* α-diarsenic tritelluride, beryllium dopant on an arsenic site (BeAs), on the 4i site with 6 Te neighbours at a mean 2.87 Å: r2SCAN+rVV10 (remark: this charge state isn't settled) d$_{min}$(Be–Te), q = -1 2.43 Å, Be displacement from the ideal lattice site, charge state -1 0.80 Å